Calculated properties

## AlHg2KS4 [#23]
r2SCAN+D3(BJ)+SOC results
formation energy: -0.9 eV/atom